DFT results

Task: estimate the PET-OMAD-S+D3(BJ) (machine-learned potential) result for Cu2O (Pn-3m) (+3% biaxial strain in the (001) plane).
Answer: energy relative to the unstrained cell -0.528 meV/atom and mean in-plane stress, positive in tension 0.044 GPa